Computed values

With r²SCAN-L, we obtain for a neutral interstitial B atom (B_{i}) in tetragonal Al5 Cu1 Hf1 (space group #123) (supercell size: 28 atoms, reference: pure elements) (remark: doubtful: it includes the strain energy of another functional's geometry) an E_f of 1.1 eV.
Calculations on neutral antisite In on the La sublattice (InLa) in tetragonal Ca1 In1 La2 O1 (space group #123) (supercell size: 30 atoms, reference: pure elements) with r2SCAN yield an E_f of 1.5 eV.
Calculations on a neutral Cd-site vacancy (VCd) (site 4 of 5) in monoclinic Cd5 Pb1 S3 Te3 (space group #8) (supercell size: 36 atoms, reference: pure elements) with HSE06 (remark: doubtful: it includes the strain energy of another functional's geometry) yield an E_f of 2.9 eV.
Calculations on a neutral Se interstitial in HgZnC4N4Se4 (space group P1) (28-atom cell, from the pure elements) with PBEsol yield an E_f of 1.0 eV.
With BLYP, we obtain for a neutral Zr-site vacancy (VZr) (next to 3 N) in trigonal C1 N1 Sn2 Zr4 (space group #164) (supercell size: 32 atoms, reference: pure elements) (remark: doubtful: it includes the strain energy of another functional's geometry) an E_f of 1.6 eV.
Calculations on a neutral Al-on-Li antisite in Rb2LiAlH6 (space group P-3m1) (60-atom cell, from the pure elements) with MACE-MPA-0+D3(BJ) (machine-learned potential) yield an E_f of 3.0 eV.
Calculations on a neutral Al-site vacancy (VAl) (site 3 of 3) in tetragonal Al8 Co1 Hf2 (space group #123) (supercell size: 33 atoms, reference: pure elements) with OFR2 (remark: doubtful: it includes the strain energy of another functional's geometry) yield an E_f of 1.9 eV.
With SG4, we obtain for neutral antisite Sn on the Ga sublattice (SnGa) in tetragonal Ga2 La5 Sn1 (space group #140) (supercell size: 32 atoms, reference: pure elements) (remark: doubtful: it includes the strain energy of another functional's geometry) an E_f of -0.9 eV.